First-principles data

At the PBEsol on r²SCAN geometries level, the recoil ejection of HfS from the surface of initially bare monoclinic HfO2(-111), then modified (O replaced by S: 6.9 per nm²) (kick along the outward normal to the group HfS as a whole with ligands that it shared with its neighbours, which has 4 Hf-S and 1 S-Hf bonds to the surface and whose Hf lies 1.21 Å below the highest atom, 1.31 nm² cell at 0 K) (remark: not checked against measurements) shows a ΔE for removal of neutral HfS to infinity (all atoms frozen) of 12.97 eV. At the r²SCAN+rVV10 on r²SCAN geometries level, the recoil ejection of AlF from the surface of fluorinated α-Al2O3(0001), with 15.3 bridging F per nm², then modified (O replaced by 2 F: 0.7 per nm²) (kick along the outward normal to the group AlF as a whole, which has 3 Al-F bonds to the surface and whose Al lies 1.63 Å below the highest atom, 1.37 nm² cell at 0 K) (remark: not checked against measurements) shows a ΔE for removal of neutral AlF to infinity (all atoms frozen) of 13.34 eV.